First-principles data

| Crystal | Case | Method | Remark | Result |
|---|---|---|---|---|
| organosilicate glass (SiCOH) with one methyl group to three Si (modelled as Si30C10O55H30) | one HF molecule, at one cell's bottleneck, centred 2.5 Å from the nearest atom of the undisturbed glass, closest contact H to O 2.26 Å | transition-state theory on r²SCAN+rVV10 | not checked against measurements; the glass is a bond-switching model; may hold only below about 10^3 Pa; a lower path may be missing; uncertain by an order of magnitude or more; a real film may be far more permeable | log₁₀[P/(mol m⁻¹ s⁻¹ Pa⁻¹)] (that cell, dilute gas, 25 °C) -9.4 |
| Si40O40N18C10H14 model of amorphous SiOCN with 11 at.% hydrogen | one He atom | transition-state theory on PBE0-D3(BJ) on r²SCAN+rVV10 geometries | not checked against measurements; the glass is a bond-switching model; uncertain by an order of magnitude or more; a real film may be far more permeable | log10 permeability in mol/(m s Pa) at 25 °C (dilute-gas limit, median of 5 cells) -16.4; log10 permeability in mol/(m s Pa) at 200 °C (dilute-gas limit, median of 5 cells) -15.2; log10 permeability in mol/(m s Pa) at 400 °C (dilute-gas limit, median of 5 cells) -14.5 |
| OH-containing amorphous SiO2 (OH/Si molar ratio 1/6, cell composition Si36O75H6) | one N2 molecule, at the migration bottleneck of one glass model, centred 0.96 Å from the nearest atom before gas insertion, tightest contact 2.12 Å from guest N to host H | transition-state theory on r²SCAN+rVV10 | not checked against measurements; the glass is a bond-switching model; the barrier is only a lower bound for its path; uncertain by an order of magnitude or more; a real film may be far more permeable | log₁₀[P/(mol m⁻¹ s⁻¹ Pa⁻¹)] (that cell, dilute gas, 25 °C) -28.3; log₁₀[P/(mol m⁻¹ s⁻¹ Pa⁻¹)] (that cell, dilute gas, 200 °C) -23.3; log₁₀[P/(mol m⁻¹ s⁻¹ Pa⁻¹)] (that cell, dilute gas, 400 °C) -20.6 |
| low-density amorphous SiO2 | one NH3 molecule, at the migration bottleneck of one glass model, inside a ring with 9 Si and 9 O members, centred 2.58 Å from the nearest atom before gas insertion, tightest contact 2.24 Å from guest H to host O | transition-state theory on r²SCAN+rVV10 | not checked against measurements; the glass is a bond-switching model; uncertain by an order of magnitude or more; a real film may be far more permeable | log₁₀[P/(mol m⁻¹ s⁻¹ Pa⁻¹)] (that cell, dilute gas, 200 °C) -13.6; log₁₀[P/(mol m⁻¹ s⁻¹ Pa⁻¹)] (that cell, dilute gas, 400 °C) -13.8; log₁₀[P/(mol m⁻¹ s⁻¹ Pa⁻¹)] (that cell, dilute gas, 900 °C) -13.8 |
| organosilica glass (SiCOH) with equimolar CH3 and Si (model composition Si22C22O33H66) | one Xe atom, at the migration bottleneck of one glass model, centred 0.87 Å from the nearest atom before gas insertion, tightest contact 2.90 Å from guest Xe to host H | transition-state theory on r²SCAN+rVV10 | not checked against measurements; the glass is a bond-switching model; a lower path may be missing; uncertain by an order of magnitude or more; a real film may be far more permeable | log₁₀[P/(mol m⁻¹ s⁻¹ Pa⁻¹)] (that cell, dilute gas, 25 °C) -21.9; log₁₀[P/(mol m⁻¹ s⁻¹ Pa⁻¹)] (that cell, dilute gas, 200 °C) -19.1; log₁₀[P/(mol m⁻¹ s⁻¹ Pa⁻¹)] (that cell, dilute gas, 400 °C) -17.6 |
| organosilicate glass (SiCOH) with CH2 as a quarter of its bridges (modelled as Si32C16O48H32) | one Kr atom, at one cell's bottleneck, in a ring of 8 Si, 3 C and 5 O atoms, centred 1.83 Å from the nearest atom of the undisturbed glass, closest contact Kr to H 2.37 Å | transition-state theory on r²SCAN+rVV10 | not checked against measurements; the glass is a bond-switching model; may hold only below about 10^5 Pa; uncertain by an order of magnitude or more; a real film may be far more permeable | log₁₀[P/(mol m⁻¹ s⁻¹ Pa⁻¹)] (that cell, dilute gas, 25 °C) -29.7 |
| amorphous SiBCN with 8% H (modelled as Si28B24N54C8H10) | one H2O molecule | transition-state theory on PBE0-D3(BJ) on r²SCAN+rVV10 geometries | not checked against measurements; the glass is a bond-switching model; may hold only below about 10^-3 Pa; for the intact gas, which may also react with the glass; may be too low, as a cell with no path isn't counted; uncertain by an order of magnitude or more; a real film may be far more permeable; in some cells what the saddle joins is unconfirmed, or the barrier is only a lower bound for its path, or a lower path may be missing, or the gas only turns or shifts at the saddle | log10 permeability in mol/(m s Pa) at 25 °C (dilute-gas limit, median of 4 cells) -21.1 |
| a-SiN:H with 20 at.% H (Si44N62H26 model) | one NH3 molecule | transition-state theory on r²SCAN on r²SCAN+rVV10 geometries | not checked against measurements; the glass is a bond-switching model; for the intact gas, which may also react with the glass; uncertain by an order of magnitude or more; a real film may be far more permeable; in some cells a lower path may be missing | log10 permeability in mol/(m s Pa) at 200 °C (dilute-gas limit, median of 5 cells) -39.0; log10 permeability in mol/(m s Pa) at 400 °C (dilute-gas limit, median of 5 cells) -32.3 |
| p-OSG (SiCOH) with 2 CH3 per 3 Si (cell composition Si27C18O45H54) | one Ne atom, at the migration bottleneck of one glass model, centred 2.69 Å from the nearest atom before gas insertion, tightest contact 2.71 Å from guest Ne to host H | transition-state theory on r²SCAN+rVV10 | not checked against measurements; the glass is a bond-switching model; may be far too high, as there is hardly a barrier; a lower path may be missing; the top is approximate, as no saddle converged; uncertain by an order of magnitude or more; a real film may be far more permeable | log₁₀[P/(mol m⁻¹ s⁻¹ Pa⁻¹)] (that cell, dilute gas, 25 °C) -11.7; log₁₀[P/(mol m⁻¹ s⁻¹ Pa⁻¹)] (that cell, dilute gas, 200 °C) -11.9; log₁₀[P/(mol m⁻¹ s⁻¹ Pa⁻¹)] (that cell, dilute gas, 400 °C) -11.9 |
| amorphous hydrogenated carbon (a-C:H) containing 36 at.% hydrogen (C96H54 model) | one H2O molecule | transition-state theory on r²SCAN on r²SCAN+rVV10 geometries | not checked against measurements; the glass is a bond-switching model; for the intact gas, which may also react with the glass; uncertain by an order of magnitude or more; a real film may be far more permeable | log10 permeability in mol/(m s Pa) at 200 °C (dilute-gas limit, median of 5 cells) -28.4; log10 permeability in mol/(m s Pa) at 400 °C (dilute-gas limit, median of 5 cells) -24.3 |
| amorphous sp²-bonded BN | one Ne atom, at one cell's bottleneck, in a ring of 7 B and 7 N atoms, centred 2.01 Å from the nearest atom of the undisturbed glass, closest contact Ne to N 2.27 Å | transition-state theory on r²SCAN+rVV10 | not checked against measurements; the glass is a bond-switching model; uncertain by an order of magnitude or more; a real film may be far more permeable | log₁₀[P/(mol m⁻¹ s⁻¹ Pa⁻¹)] (that cell, dilute gas, 25 °C) -47.3; log₁₀[P/(mol m⁻¹ s⁻¹ Pa⁻¹)] (that cell, dilute gas, 200 °C) -35.1; log₁₀[P/(mol m⁻¹ s⁻¹ Pa⁻¹)] (that cell, dilute gas, 400 °C) -28.8 |
| amorphous Nb2O5 | one H2 molecule | transition-state theory on PBE0-D3(BJ) on r²SCAN+rVV10 geometries | not checked against measurements; a learned potential made the glass; uncertain by an order of magnitude or more; a real film may be far more permeable | log10 permeability in mol/(m s Pa) at 25 °C (dilute-gas limit, median of 5 cells) -26.5; log10 permeability in mol/(m s Pa) at 200 °C (dilute-gas limit, median of 5 cells) -21.6; log10 permeability in mol/(m s Pa) at 400 °C (dilute-gas limit, median of 5 cells) -19.1 |
| borophosphosilicate glass (Si28B6P4O75, B:P:Si = 3:2:14) | one NH3 molecule | transition-state theory on r²SCAN+rVV10 | not checked against measurements; the glass is a bond-switching model; may hold only below about 10^-1 Pa; uncertain by an order of magnitude or more; a real film may be far more permeable; in some cells a lower path may be missing, or the barrier is only a lower bound for its path | log10 permeability in mol/(m s Pa) at 25 °C (dilute-gas limit, median of 5 cells) -23.1 |
| amorphous SiCN:H dielectric whose H atomic fraction is 21% (represented by Si46N32C26H28) | one H2O molecule | transition-state theory on r²SCAN on r²SCAN+rVV10 geometries | not checked against measurements; the glass is a bond-switching model; for the intact gas, which may also react with the glass; may be too low, as a cell with no path isn't counted; uncertain by an order of magnitude or more; a real film may be far more permeable; in some cells a lower path may be missing | log10 permeability in mol/(m s Pa) at 200 °C (dilute-gas limit, median of 4 cells) -28.7; log10 permeability in mol/(m s Pa) at 400 °C (dilute-gas limit, median of 4 cells) -24.7 |
| P-doped silica glass (PSG, atomic P/Si = 1/8, Si32P4O74 supercell) | one HCl molecule, at the bottleneck of one simulation cell, within a ring of 9 Si, 1 P and 10 O, centered 2.14 Å from the nearest atom of the unperturbed glass, shortest contact H···O 2.06 Å | transition-state theory on r²SCAN+rVV10 | not checked against measurements; the glass is a bond-switching model; may hold only below about 10^5 Pa; for the intact gas, which may also react with the glass; a lower path may be missing; uncertain by an order of magnitude or more; a real film may be far more permeable | log₁₀[P/(mol m⁻¹ s⁻¹ Pa⁻¹)] (that cell, dilute gas, 25 °C) -34.4 |
| Si4O5N2 (amorphous) | one H2 molecule, at the bottleneck of one simulation cell, within a ring of 7 Si, 3 N and 4 O, centered 2.16 Å from the nearest atom of the unperturbed glass, shortest contact H···O 2.17 Å | transition-state theory on r²SCAN+rVV10 | not checked against measurements; a learned potential made the glass; the top is approximate, as no saddle converged; uncertain by an order of magnitude or more; a real film may be far more permeable | log₁₀[P/(mol m⁻¹ s⁻¹ Pa⁻¹)] (that cell, dilute gas, 25 °C) -26.3; log₁₀[P/(mol m⁻¹ s⁻¹ Pa⁻¹)] (that cell, dilute gas, 200 °C) -21.5; log₁₀[P/(mol m⁻¹ s⁻¹ Pa⁻¹)] (that cell, dilute gas, 400 °C) -19.1; log₁₀[P/(mol m⁻¹ s⁻¹ Pa⁻¹)] (that cell, dilute gas, 900 °C) -16.5 |
| fluorosilicate glass (SiOF) with 7% F (modelled as Si36F8O68) | one triplet O2 molecule, at one cell's bottleneck, in a ring of 8 Si and 8 O atoms, centred 2.46 Å from the nearest atom of the undisturbed glass, closest contact O to O 2.63 Å | transition-state theory on r²SCAN+rVV10 | not checked against measurements; the glass is a bond-switching model; the search can miss sites where the gas takes an electron or reacts; the top is approximate, as no saddle converged; uncertain by an order of magnitude or more; a real film may be far more permeable | log₁₀[P/(mol m⁻¹ s⁻¹ Pa⁻¹)] (that cell, dilute gas, 25 °C) -17.0; log₁₀[P/(mol m⁻¹ s⁻¹ Pa⁻¹)] (that cell, dilute gas, 200 °C) -16.2; log₁₀[P/(mol m⁻¹ s⁻¹ Pa⁻¹)] (that cell, dilute gas, 400 °C) -15.6; log₁₀[P/(mol m⁻¹ s⁻¹ Pa⁻¹)] (that cell, dilute gas, 900 °C) -15.0 |
| non-crystalline SiC hydrogenated to 42 at.% H (cell formula Si40C44H60) | one He atom | transition-state theory on PBE0-D3(BJ) on r²SCAN+rVV10 geometries | not checked against measurements; the glass is a bond-switching model; uncertain by an order of magnitude or more; a real film may be far more permeable | log10 permeability in mol/(m s Pa) at 25 °C (dilute-gas limit, median of 5 cells) -22.4; log10 permeability in mol/(m s Pa) at 200 °C (dilute-gas limit, median of 5 cells) -19.0; log10 permeability in mol/(m s Pa) at 400 °C (dilute-gas limit, median of 5 cells) -17.3 |
| amorphous SiCN:H dielectric whose H atomic fraction is 39% (represented by Si36N22C28H54) | one He atom, at the bottleneck of one simulation cell, in a ring of 13 Si, 10 C and 3 N atoms, centered 1.98 Å from the nearest atom of the unperturbed glass, shortest contact He–H 2.04 Å | transition-state theory on r²SCAN+rVV10 | not checked against measurements; the glass is a bond-switching model; uncertain by an order of magnitude or more; a real film may be far more permeable | log₁₀[P/(mol m⁻¹ s⁻¹ Pa⁻¹)] (that cell, dilute gas, 25 °C) -15.7; log₁₀[P/(mol m⁻¹ s⁻¹ Pa⁻¹)] (that cell, dilute gas, 200 °C) -14.7; log₁₀[P/(mol m⁻¹ s⁻¹ Pa⁻¹)] (that cell, dilute gas, 400 °C) -14.1 |
| amorphous Al3O3N | one He atom, at one cell's bottleneck, in a ring of 5 Al, 1 N and 4 O atoms, centred 1.67 Å from the nearest atom of the undisturbed glass, closest contact He to O 2.00 Å | transition-state theory on r²SCAN+rVV10 | not checked against measurements; a learned potential made the glass; uncertain by an order of magnitude or more; a real film may be far more permeable | log₁₀[P/(mol m⁻¹ s⁻¹ Pa⁻¹)] (that cell, dilute gas, 25 °C) -43.4; log₁₀[P/(mol m⁻¹ s⁻¹ Pa⁻¹)] (that cell, dilute gas, 200 °C) -32.3; log₁₀[P/(mol m⁻¹ s⁻¹ Pa⁻¹)] (that cell, dilute gas, 400 °C) -26.6 |
| HfO2 (amorphous) | one N2 molecule, at the migration bottleneck of one glass model, centred 1.68 Å from the nearest atom before gas insertion, tightest contact 1.74 Å from guest N to host O | transition-state theory on r²SCAN+rVV10 | not checked against measurements; a learned potential made the glass; for the intact gas, which may also react with the glass; the gas reacts beyond the saddle; the gas is partly an ion, which semilocal DFT favours; a lower path may be missing; uncertain by an order of magnitude or more; a real film may be far more permeable | log₁₀[P/(mol m⁻¹ s⁻¹ Pa⁻¹)] (that cell, dilute gas, 25 °C) -98.8; log₁₀[P/(mol m⁻¹ s⁻¹ Pa⁻¹)] (that cell, dilute gas, 200 °C) -68.3; log₁₀[P/(mol m⁻¹ s⁻¹ Pa⁻¹)] (that cell, dilute gas, 400 °C) -52.8 |
| InGaZnO4 (amorphous) | one H2O molecule | transition-state theory on r²SCAN on r²SCAN+rVV10 geometries | not checked against measurements; a learned potential made the glass; for the intact gas, which may also react with the glass; may be too low, as a cell with no path isn't counted; uncertain by an order of magnitude or more; a real film may be far more permeable; in some cells the gas reacts beyond the saddle | log10 of the permeability in mol/(m s Pa) (dilute gas, 25 °C, median from one cell) -64.5; log10 of the permeability in mol/(m s Pa) (dilute gas, 200 °C, median from one cell) -46.6; log10 of the permeability in mol/(m s Pa) (dilute gas, 400 °C, median from one cell) -37.6 |
| amorphous Si40O70 (SiOₓ, x = 1.75) | one H2 molecule | transition-state theory on r²SCAN+rVV10 | not checked against measurements; the glass is a bond-switching model; uncertain by an order of magnitude or more; a real film may be far more permeable | log10 permeability in mol/(m s Pa) at 25 °C (dilute-gas limit, median of 5 cells) -20.9; log10 permeability in mol/(m s Pa) at 200 °C (dilute-gas limit, median of 5 cells) -18.0; log10 permeability in mol/(m s Pa) at 400 °C (dilute-gas limit, median of 5 cells) -16.4; log10 permeability in mol/(m s Pa) at 900 °C (dilute-gas limit, median of 5 cells) -14.7 |
| H-free a-SiO_xC_y with 9 at.% C (cell composition Si42C10O64) | one He atom, at the bottleneck of one simulation cell, within a ring of 12 Si, 1 C and 11 O, centered 2.86 Å from the nearest atom of the unperturbed glass, shortest contact He···O 2.87 Å | transition-state theory on r²SCAN+rVV10 | not checked against measurements; the glass is a bond-switching model; the top is approximate, as no saddle converged; uncertain by an order of magnitude or more; a real film may be far more permeable | log₁₀[P/(mol m⁻¹ s⁻¹ Pa⁻¹)] (that cell, dilute gas, 25 °C) -12.3; log₁₀[P/(mol m⁻¹ s⁻¹ Pa⁻¹)] (that cell, dilute gas, 200 °C) -12.2; log₁₀[P/(mol m⁻¹ s⁻¹ Pa⁻¹)] (that cell, dilute gas, 400 °C) -12.2; log₁₀[P/(mol m⁻¹ s⁻¹ Pa⁻¹)] (that cell, dilute gas, 900 °C) -12.1 |